compound; case; functional; V–O(leaving group) Wiberg bond index; intrinsic atomic orbital partial charge on the central vanadium atom [e]; q_IAO(leaving O) [e]; forming-bond V–O Wiberg index
first transition state in the aqueous cleavage of the V-O bond of VO(OH)2-OVO(OH)2 (a cluster model of V2O5) by H2O2 (keeping its O-O bond); "3 further explicit waters, etchant at 1 mol/L, a path on which the metal first binds the new group; at this point: V-O forms"; ωB97M-V/SMD//B3LYP-D4; 0.64; 1.44; -0.79; 0.06